Compound & Symmetry & System & Method & Remark & Enthalpy of formation [eV atom⁻¹] & experiment \\
\hline
CdI2-type hafnium disulphide & - & 2D form, 1-layer slab & PET-OMat-S (machine-learned potential) & doubtful: it includes the strain energy of another functional's geometry & -1.59 & - \\
In2AlNP2 & P3m1, No. 156 & - & GGA-PBEsol & - & -0.15 & - \\
AuCu5Sn6 & P-3m1, No. 164 & - & PET-MAD-S 1.6 (machine-learned potential) & - & -0.01 & - \\
iron hemiboride & I4/mcm, No. 140 & - & r²SCAN & doubtful: it includes the strain energy of another functional's geometry & -0.22 & formation enthalpy = -71.13 kJ/mol (298 K) \\